Simulation summary

[DFT-HSE06] AlAsFNaO4(010) surface (space group C2/c), 8.5 Å film: calculated Eg = 1.62 eV
[DFT-HSE06] InAl2As3 (space group Cmc21), Se substituting for As (next to 3 Al and 1 In), 16.7% Se: calculated widest DOS gap near the Fermi level EF = 1.375 eV, calculated HOMO-LUMO energy gap ΔEHL = 0.000 eV
[DFT-HSE06] Hg2Te5Zn3(010) surface (space group Cm), 4.4 Å film: calculated min. direct gap = 2.570 eV
[DFT-HSE06] HfSi8TiZr2 (space group Amm2), neutral missing zirconium atom, 36-atom cell: electronic density of states near the Fermi level (within about 0.4 eV) = 0.195 states/eV per atom
[r²SCAN+D3(BJ)] Hf2Pt3Se5Te5 (space group P1), neutral lithium interstitial, 30-atom cell: electronic density of states near the Fermi level (within about 0.4 eV) = 0.332 states/eV per atom
[EAM (force field)] Co5FeZr6(010) surface (space group Cmmm), 6.7 Å film: surface energy per unit area = 2.01 J m-2
[DFT-HSE06] Ba2In2O5 (space group Pmm2), neutral missing oxygen atom (site 4 of 4), 36-atom cell, from the pure elements (remark: doubtful: it includes the strain energy of another functional's geometry): formation energy E_f = 2.60 eV
[PET-OMAD-S (machine-learned potential)] Al3CoNiRu (space group P3m1), silicon-on-aluminum substitution (next to 6 Al, 3 Co, 2 Ni and 3 Ru), 1 in 18: substitution energy E_sub = 0.01 eV
[MACE-MPA-0 (machine-learned potential)] LiCd2GaSe4 (space group I-4), Na substituting for Li, 1 in 4: substitution energy E_sub = 0.45 eV
[DFT-r2SCAN] AgAlAu2 (space group P4/mmm), neutral silver-on-gold antisite defect, 32-atom cell: electronic density of states near the Fermi level (within about 0.4 eV) = 0.273 states/eV per atom
[DFT (LDA)] HfS4Se4Sn3 (space group Cm), freestanding sheet, 1 layer (remark: doubtful): ionization potential = 6.37 eV
[DFT-HSE06] CoSiSr (space group P4/nmm) (remark: doubtful: it includes the strain energy of another functional's geometry): heat of formation = -0.30 eV per atom
[DFT-PBEsol] Cu10InLa (space group Pmmm), neutral missing copper atom (site 5 of 5), 24-atom cell, from the pure elements: formation energy E_f = 1.15 eV
[PET-OMat-S (machine-learned potential)] MnNi6Pt5 (space group Cmmm): G_Hill = 83.07 GPa, VRH Young's modulus = 213.0 GPa, Hill-averaged Poisson ratio = 0.282, aggregate compressional wave velocity VP = 4.327 km/s, transverse sound velocity vt of the polycrystalline aggregate = 2.384 km/s, elastic-constant Debye temperature TD = 335.6 K
[DFT-r2SCAN] Al4Rh3 (space group R-3m), neutral hydrogen interstitial, 28-atom cell, Rh-rich: formation energy E_f = 0.10 eV
[r²SCAN+D4+SOC] enargite-type Cu3S4Sb, tellurium-on-sulfur substitution (site 3 of 3), 1 in 16 (remark: doubtful: it includes the strain energy of another functional's geometry): substitution energy E_sub = 0.93 eV